Computed values

| crystal | symmetry | system | theory | result |
|---|---|---|---|---|
| HgSc₄Si₄ | Pmmn | (001)-oriented surface | DFT (r2SCAN) | surface energy 0.62 J/m^2 |
| TiNb3Cu2 | P4mm | - | DFT (r2SCAN) | formation enthalpy -0.01 eV atom⁻¹ |
| Si: silicon with 1 As, 1 F and 2 H added, and 2 Si removed, structure 051e50 | - | - | DFT (r2SCAN) | energy change from the start -2.43 eV |
| PbZnF6 | R-3 | (01-12) surface | HSE06, with the vacuum from r2SCAN+rVV10 | HSE06 ionization potential 11.55 eV; depth of the HSE06 conduction band edge below the vacuum level at the most stable surface 7.42 eV |